First-principles data

Crystal & Space group & System & Functional & Remark & Result \\
\hline
non-crystalline Ga-Zn oxide of metal composition Ga:Zn = 1:5 & - & O atom (bonded to 1 Ga and 2 Zn; 2.75 Å from the defect) at an O vacancy holding one H (charge +1; as H on metal; the missing O was bonded to 1 Ga and 3 Zn; nearest metals Ga at 1.7 Å, Zn at 2.0 Å, Zn at 2.3 Å, Zn at 2.4 Å and Zn at 3.4 Å) & r²SCAN & such values missed their lab check; a learned potential made the glass & C_Q (e²qQ/h) of ¹⁷O 4.85 MHz; EFG tensor asymmetry 0.26 \\
protonolysis reaction GeH2F2(g) + HF(g) → GeHF3(g) + H2(g) & - & - & ωB97M-V//ωB97X-D3(BJ) & - & Eckart tunneling correction factor for the highest transition state at 100 °C 2.7; Eckart tunneling correction factor for the highest transition state at 200 °C 1.8; Eckart tunneling correction factor for the highest transition state at 300 °C 1.5; Eckart tunneling correction factor for the highest transition state at 400 °C 1.3 \\
Ti2AlN & P6_3/mmc & MAX-phase structure under uniaxial tensile stress along [0001], lateral and shear stresses relaxed to zero & r²SCAN & - & relative change in volume ΔV/V_0 under 15% tensile strain 10.8 %; relative change in volume ΔV/V_0 under 17.5% tensile strain 12.8 %; relative change in volume ΔV/V_0 under 20% tensile strain 15.1 %; relative change in volume ΔV/V_0 under 22.5% tensile strain 17.3 %; relative change in volume ΔV/V_0 under 25% tensile strain 19.7 % \\
α-quartz SiO2(10-10) with 7.6 vicinal silanols per nm² & - & etch step (*O)2Si(OH)2 + H2O(g) → (*O)Si(OH)3 + *OH (H2O breaking the Si-O back bond; once the site has reacted with 1 H2O), 1.31 nm² cell & r²SCAN+rVV10 & this method missed its lab check on barriers; a higher saddle may lie on the way & activation energy E_a with respect to the adsorbed reactant state 1.73 eV; energy of the transition state with respect to the infinitely separated reactants 1.05 eV; reverse activation energy 1.10 eV \\